Computed values

Q: What does hybrid DFT (HSE06) give for a tin dopant on an antimony site in AgBaSb (P63/mmc, No. 194)?
A: The trap level E_t − E_v (0/-) is 0.00 eV and the trap depth E_c − E_t (0/-) is 0.51 eV.

Task: estimate the r²SCAN with HSE06 band edges result for an oxygen vacancy in KIO4 (I41/a, No. 88) (remark: further charges may be stable).
Answer: trap level E_t − E_v (+/0) 1.24 eV and trap depth E_c − E_t (+/0) 3.20 eV

Q: What does hybrid DFT (HSE06) give for a selenium dopant on an arsenic site in SnSr3As4 (Pnma, No. 62) (Wyckoff 4c, x = 0.18, y = 0.25, z = 0.79) (remark: further charges may be stable)?
A: The trap level E_t − E_v (+/0) is 1.14 eV and the trap depth E_c − E_t (+/0) is 0.01 eV.

Task: estimate the r²SCAN with HSE06 band edges result for a barium dopant on a potassium site in CuBi2KS4 (Cmc21, No. 36).
Answer: trap level E_t − E_v (+/0) 1.50 eV and trap depth E_c − E_t (+/0) 0.00 eV

Task: estimate the hybrid DFT (HSE06) result for selenium on the molybdenum site in ordered W0.5Mo0.5Se2 (P-6m2, No. 187) (remark: further charges may be stable).
Answer: trap level E_t − E_v (0/-) 0.72 eV and trap depth E_c − E_t (0/-) 0.70 eV

Q: What does r²SCAN with HSE06 band edges give for interstitial O in RbTmP4O12 (P21/c) (remark: 4f levels left out)?
A: The trap level E_t − E_v (2+/+) is 0.38 eV, the trap depth E_c − E_t (2+/+) is 7.20 eV, the trap level E_t − E_v (+/0) is 1.55 eV, the trap depth E_c − E_t (+/0) is 6.03 eV, the trap level E_t − E_v (-/2-) is 3.67 eV and the trap depth E_c − E_t (-/2-) is 3.91 eV.

Q: What does r²SCAN with HSE06 band edges give for Al vacancy in AlTaO4 (I41md)?
A: The trap level E_t − E_v (2+/0) is 0.67 eV, the trap depth E_c − E_t (2+/0) is 3.61 eV, the trap level E_t − E_v (2-/3-) is 1.01 eV and the trap depth E_c − E_t (2-/3-) is 3.27 eV.

Q: What does hybrid DFT (HSE06) give for zinc on the gallium site in GaZnLa3Se7 (P63, No. 173)?
A: The trap level E_t − E_v (+/-) is 0.37 eV and the trap depth E_c − E_t (+/-) is 2.08 eV.

Q: What does hybrid DFT (HSE06) give for O vacancy in wolframite-type MgMoO4 (P2/c) (site 4g at 0.28 0.39 0.06) (remark: further charges may be stable)?
A: The trap level E_t − E_v (2+/+) is 2.79 eV, the trap depth E_c − E_t (2+/+) is 1.16 eV, the trap level E_t − E_v (+/0) is 3.72 eV and the trap depth E_c − E_t (+/0) is 0.22 eV.

Task: estimate the r²SCAN with HSE06 band edges result for a samarium vacancy in SmRbO2 (R-3m, No. 166) (remark: 4f levels left out).
Answer: trap level E_t − E_v (+/0) 0.77 eV, trap depth E_c − E_t (+/0) 4.16 eV, trap level E_t − E_v (2-/3-) 1.89 eV and trap depth E_c − E_t (2-/3-) 3.04 eV

Task: estimate the r²SCAN with HSE06 band edges result for a chlorine dopant on an oxygen site in two-layer pseudowollastonite (CaSiO3) (C2/c, No. 15) (Wyck. 8f, x/a = 0.23, y/b = 0.4, z/c = 0.39).
Answer: trap level E_t − E_v (+/-) 4.65 eV and trap depth E_c − E_t (+/-) 1.89 eV

Q: What does r²SCAN with HSE06 band edges give for hydrogen at an interstitial site in corundum-type Ga2O3?
A: The trap level E_t − E_v (+/0) is 4.60 eV and the trap depth E_c − E_t (+/0) is 0.02 eV.